DFT results

crystal, symmetry, theory, enthalpy of formation [eV per atom]
YbBO3, R-3c, r2SCAN, -3.1
NbSb3O8, Pc, r2SCAN, -1.9
Li2Zn3SnS6, P-421m, r2SCAN, -1.0
Zr8OsW15O64, R3, r2SCAN, -2.6
Ti2GeO6, I41/amd, r2SCAN, -2.8
KScF4, Cmcm, r2SCAN, -3.9
CdSnBi2, I-42d, r2SCAN+rVV10, 0.1
Mg7Cd3O10, P4/mmm, r2SCAN, -2.4